Crystal  Space group  Case  Theory  Remark  Result
wurtzite Al0.67Sc0.33N with B on 8.33% of the cation sites  -  (0001) film at -3% biaxial strain, one quasi-random Al28Sc16B4N48 cell  r2SCAN+rVV10  -  average Born dynamical charge of N transverse to the c axis -2.79 e; mean Z*33 of N (3 ∥ c) -2.88 e
amorphous SiO2 with a surface OH density of 4.1 nm⁻²  -  band of the rock of CH3 bonded to C (mixed with the C-C stretch of CH2 bonded to C and Si; the lower in wavenumber of 2 such; one mode per cell) at the reacting site after the step O-H* + Si(nPr)Cl3 → O-Si(nPr)Cl2* + HCl, cell area 1.5 nm²  PBEsol  such values missed their lab check in r2SCAN+rVV10; one small patch, and a learned potential made the glass; the product may have lower forms  ω_harm 891 cm-1
amorphous Si4O5N2  -  one CO2 molecule, at one cell's bottleneck, in a ring of 8 Si, 3 N and 5 O atoms, centred 1.88 Å from the nearest atom of the undisturbed glass, closest contact C to O 2.39 Å  r2SCAN+rVV10  not checked against measurements; a learned potential made the glass; for the intact gas, which may also react with the glass  ETS − E_gas for permeation (TS: highest point of the easiest path through the glass, gas: free-gas reference state) 1.01 eV; diffusion activation energy ED (maximum along the most favourable pathway through the glass, measured from the most stable site) 1.37 eV; ZPE correction to the activation energy of permeation 0.05 eV
gaseous Hf(NCO)4  -  name: tetrakis(isocyanato)hafnium  ωB97M-V without VV10//ωB97X-D3(BJ)  not checked against measurements  mean electronic polarisability at zero frequency 19.9 Å3
gas-phase reaction Pd(acnac)2 → Pd(acnac) + acnac  -  acnac: 4-methylamino-3-penten-2-onato  a collision-limit estimate on CCSD(T)//PBE0-D3(BJ)  not checked against measurements  log10 of an upper bound on the high-pressure rate constant in s⁻¹ at 200 °C -19.8; log10 of an upper bound on the high-pressure rate constant in s⁻¹ at 300 °C -12.5; log10 of an upper bound on the high-pressure rate constant in s⁻¹ at 400 °C -7.3
NbSi2  P6222  randomly placed Si atoms on Nb sites, 3.2 per 100 lattice sites, or 10% of the Nb sites  PBEsol  many defects may have changed form on relaxing  calculated density 5.46 g/cm^3; (V − V_perfect)/V_perfect at equal number of lattice sites (uncertainty ≥ 0.5 pp) 0.3 %
Rh growth on Rh(211) by thermal ALD with alternating pulses of Rh(acac)3 and SiH4  -  doses: 10 Pa for 2 s then 100 Pa for 10 s, with 5 s purges, acac: acetylacetonate  a mean-field microkinetic model on optB88-vdW//rev-vdW-DF2 (worse than guessing on published processes)  this model missed its lab check; every site acts as a step edge in the model; the model has no sink for the precursor's carbon, so any that stays limits growth; saturation is unsure, as dense layers rebuild the surface; no growth of Rh, with solid Si favoured; that may be false, as this functional puts deposition too far uphill  net GPC (Rh, 100 °C) 0.00 atoms/nm²; net GPC (Rh, 200 °C) 0.00 atoms/nm²; net GPC (Rh, 300 °C) 0.00 atoms/nm²; net GPC (Rh, 400 °C) 0.00 atoms/nm²
Ni (nickel)  Fm-3m  vacancy-trapped helium, ferromagnetic, vacancies in equilibrium, under 1 bar of He, if no compound forms  PBEsol on rescaled RPBE geometries  not checked against measurements  log10 of the helium solubility (atoms per host atom) at 100 °C -53.3; log10 of the helium solubility (atoms per host atom) at 400 °C -32.2; log10 of the helium solubility (atoms per host atom) at 800 °C -22.4
clean Mo(110)  -  Cl atom (in Cl3Hf; bonded to Hf) of the adsorbed product of the step HfCl4 → HfCl3* + Cl*, surface coverage 0.89 nm⁻²  PBEsol ΔSCF on r2SCAN+rVV10 geometries  not checked against measurements; the product may have lower forms; a charge-transfer final state, so the main line may lie higher  Cl 2p3/2 core-electron binding energy shift (ΔCEBE) relative to Cl bound to Hf in an isolated HfCl4 molecule once the adsorbate-free substrate's work function is added -2.55 eV
MgO(100), starting from the clean surface, with 8.5 O per nm² each exchanged for 2 F  -  1.41 nm² surface cell  rev-vdW-DF2//r2SCAN+rVV10  a rebuilt layer, which a real surface needn't reach  vacuum level shift relative to the unmodified surface, referenced to the electrostatic potential deep in the slab 1.49 eV
substitutional fluorine impurity (F_O) in amorphous Ga2O3  -  on a threefold O site with Ga neighbors at 1.79, 1.86 and 1.98 Å in the pristine host, Fermi energy at the conduction band edge, with respect to ½F2 and ½O2  HISS  a learned potential made the glass; not checked against measurements; one site in one model  charged-state formation energy (q = +1) 0.73 eV
pristine surface of amorphous InGaZnO4  -  N atom (bonded to 2 C and Hf, and to Ga of the surface) of intact adsorbed HfCp(NMe2)3, surface coverage 0.86 nm⁻²  HSE06 ΔSCF on r2SCAN+rVV10 geometries  its lab check passed, but had no case like this; one small patch, and a learned potential made the glass  BE(N 1s) relative to E_vac of the surface prior to adsorption (single-line experimental calibration) 404.24 eV